Computed values

PET-MAD-S 1.6 (machine-learned potential) gives Sr₂Ca in R-3m, #166 an enthalpy of formation of 0.02 eV per atom.
HSEsol+SOC predicts that Ga₂GeSe in I-42d, #122 has a highest Gamma-point phonon wavenumber of the calculated cell of 303.9 1/cm.
DFT (PBEsol) gives Cu3Au-type VIr₃ a density of states N(E) averaged over approximately EF ± 0.2 eV of 0.552 states/eV per atom and a ⟨vF⟩ of 4.756 10⁵ m/s.
r2SCAN meta-GGA predicts that Mg₂SSe in R-3m, #166 (at a pressure of 5 GPa) has a lattice constant a of 3.694 angstrom, a unit cell dimension c of 18.10 angstrom, a crystallographic density Dx of 3.719 g/cm³, an average nearest-neighbour interatomic distance of 2.595 angstrom, a minimum first-shell distance around Se of 2.647 angstrom and a largest Se–ligand distance in the first coordination shell of 2.647 angstrom.
HSE06 hybrid DFT gives Ga₂Sc₂BN₅ in Imm2, #44 (lattice fixed to that of Ga₂Al₂BN₅) (remark: without LO-TO splitting) a highest optical phonon frequency at Γ of 1001 1/cm.
HSE06 hybrid DFT predicts that Li2BaSe2 in P-3m1 has a calculated band-gap energy of 3.42 eV.
r2SCAN meta-GGA predicts that MgAs₂ in I4₁22, #98 has a volume of 24.1 A^3/atom.
r2SCAN meta-GGA predicts that In₄GeBi₂S in I-42m, #121 has a crystallographic density Dx of 6.176 g/cm³, an average nearest-neighbour interatomic distance of 2.723 angstrom, a lattice constant a of 6.396 angstrom, a unit cell dimension c of 12.91 angstrom and a ⟨d⟩ from the Bi site to its 4 NNs of 2.876 angstrom.